Simulation summary

formula; space group; method; remark; energy of mixing from CaF2 and CaCl2 in the Pnma structure [meV/atom]
monoclinic Ca4Cl5F3; Pm, No. 6; DFT (LDA); doubtful: it includes the strain energy of another functional's geometry; 39.28